1. In2O3 with an amorphous structure, In atom (bonded to 6 O; 2.25 Å from the defect) at an O vacancy holding one H (charge +1; as H on metal; the missing O was bonded to 4 In; nearest metals In at 1.9 Å, In at 2.2 Å, In at 2.2 Å, In at 2.7 Å and In at 3.4 Å): r2SCAN meta-GGA (remark: such values missed their lab check, which had only other elements; a learned potential made the glass) quadrupole coupling C_Q of ¹¹⁵In 199 MHz, field-gradient asymmetry η 0.43
2. amorphous In-Zn-O with In:Zn = 2:1, In atom (with a share of the trapped electrons; neighbours O at 2.10, 2.15, 2.21 and 2.58 Å; H at 2.30 Å; nearest metal In at 2.87 Å; 1.75 Å from the defect) at an O vacancy holding one H (charge -1; as H on metal; the missing O was bonded to 3 In; nearest metals In at 1.8 Å, In at 2.1 Å, In at 2.7 Å, In at 3.5 Å and In at 3.6 Å): LAK on r2SCAN geometries (remark: such values missed their lab check, which had only other elements; a learned potential made the glass; it may ionize in a larger cell; metals trap two of the electrons, and in HSE06 such forms are almost never as stable as charge +1) quadrupole coupling C_Q of ¹¹⁵In -228 MHz, field-gradient asymmetry η 0.54
3. amorphous In-Zn-O with In:Zn = 5:1, In atom (bonded to 5 O; to 6 O without the defect; 2.29 Å from the defect) at an O vacancy (charge +2; the missing O was bonded to 1 In and 2 Zn; nearest metals Zn at 2.0 Å, Zn at 2.1 Å, In at 2.3 Å, Zn at 3.2 Å and In at 3.6 Å): r2SCAN meta-GGA (remark: such values missed their lab check, which had only other elements; a learned potential made the glass) quadrupole coupling C_Q of ¹¹⁵In 336 MHz, field-gradient asymmetry η 0.45
4. amorphous In-Ga-O with In:Ga = 3:1, In atom (bonded to 5 O; 3.85 Å from the defect) at an O vacancy holding one H (charge -1; as H on metal; the missing O was bonded to 4 In; nearest metals In at 1.7 Å, In at 2.3 Å, In at 2.4 Å, In at 2.7 Å and In at 3.2 Å): LAK on r2SCAN geometries (remark: such values missed their lab check, which had only other elements; a learned potential made the glass; it may ionize in a larger cell; metals trap two of the electrons, and in HSE06 such forms are almost never as stable as charge +1) quadrupole coupling C_Q of ¹¹⁵In 342 MHz
5. amorphous In-Ga-O with In:Ga = 1:5, In atom (bonded to 5 O at 2.07 to 2.16 Å), quenched, defect-free, sample ID 6: LAK on r2SCAN geometries (remark: such values missed their lab check, which had only other elements; a learned potential made the glass) quadrupole coupling C_Q of ¹¹⁵In 325 MHz
6. amorphous In-Ga-O with In:Ga = 1:1, In atom (with a share of the trapped electrons; neighbours O at 2.08, 2.23, 2.29 and 2.34 Å; nearest metal In at 2.87 Å; 2.04 Å from the defect) at an O vacancy holding one H (charge -1; as H on metal; the missing O was bonded to 4 In; nearest metals In at 2.0 Å, In at 2.1 Å, In at 2.3 Å, In at 2.4 Å and In at 3.8 Å): LAK on r2SCAN geometries (remark: such values missed their lab check, which had only other elements; a learned potential made the glass; it may ionize in a larger cell; metals trap two of the electrons, and in HSE06 such forms are almost never as stable as charge +1) quadrupole coupling C_Q of ¹¹⁵In -390 MHz, field-gradient asymmetry η 0.73
7. a-InGaZnO (In:Ga:Zn = 4:1:1), In atom (bonded to 4 O and 1 H; to 5 O without the defect; 2.14 Å from the defect) at an O vacancy holding two H (charge +2; as one H on metal and a hydroxyl; the missing O was bonded to 3 In; nearest metals In at 2.1 Å, In at 2.1 Å, In at 2.2 Å, In at 3.0 Å and In at 3.5 Å): r2SCAN meta-GGA (remark: such values missed their lab check, which had only other elements; a learned potential made the glass; the structure isn't a minimum in HSE06) quadrupole coupling C_Q of ¹¹⁵In 404 MHz, field-gradient asymmetry η 0.12
8. amorphous InGaZnO4 of low density (5.53 g/cm³), In atom (bonded to 5 O; 2.36 Å from the defect) at an O vacancy (charge +2; the missing O was bonded to 1 In, 1 Ga and 2 Zn; nearest metals Zn at 1.5 Å, Ga at 2.3 Å, In at 2.4 Å, Ga at 3.2 Å and Zn at 3.3 Å): HSE06 on r2SCAN geometries (remark: such values missed their lab check, which had only other elements; a learned potential made the glass) quadrupole coupling C_Q of ¹¹⁵In 409 MHz
9. a-InGaZnO (In:Ga:Zn = 3:1:1), In atom (bonded to 5 O; 3.56 Å from the defect) at interstitial H (charge -1; as H on metal; nearest metals In at 1.8 Å, In at 2.0 Å, Ga at 3.2 Å, Zn at 3.3 Å and Ga at 3.5 Å): LAK on r2SCAN geometries (remark: such values missed their lab check, which had only other elements; a learned potential made the glass; usually not the lowest form at this charge) quadrupole coupling C_Q of ¹¹⁵In 230 MHz
10. amorphous In-Ga-O with In:Ga = 2:1, In atom (bonded to 6 O; 3.90 Å from the defect) at an O vacancy (charge +2; the missing O was bonded to 3 Ga; nearest metals Ga at 2.2 Å, Ga at 2.5 Å, Ga at 2.6 Å, Ga at 2.8 Å and Ga at 3.1 Å): r2SCAN meta-GGA (remark: such values missed their lab check, which had only other elements; a learned potential made the glass; the structure isn't a minimum in HSE06; the sign means little, as η is near 1) quadrupole coupling C_Q of ¹¹⁵In -185 MHz, field-gradient asymmetry η 0.95
11. amorphous In-Zn-O with In:Zn = 1:2, In atom (bonded to 6 O; 2.70 Å from the defect) at interstitial H (charge -1; as a hydroxyl; nearest metals Zn at 2.4 Å, Zn at 2.4 Å, In at 2.6 Å, In at 2.7 Å and Zn at 2.7 Å): r2SCAN meta-GGA (remark: such values missed their lab check, which had only other elements; a learned potential made the glass; it may ionize in a larger cell; metals trap two of the electrons, and in HSE06 such forms are almost never as stable as charge +1; includes a lasting rearrangement of the glass) quadrupole coupling C_Q of ¹¹⁵In 206 MHz, field-gradient asymmetry η 0.18
12. amorphous In-Ga-Zn oxide (In:Ga:Zn = 3:2:1), In atom (bonded to 6 O; 3.78 Å from the defect) at interstitial H (charge -1; as H on metal; nearest metals In at 1.8 Å, In at 2.2 Å, Ga at 3.0 Å, Zn at 3.6 Å and In at 3.7 Å): HSE06 on r2SCAN geometries (remark: such values missed their lab check, which had only other elements; a learned potential made the glass; usually not the lowest form at this charge; includes a lasting rearrangement of the glass) quadrupole coupling C_Q of ¹¹⁵In -344 MHz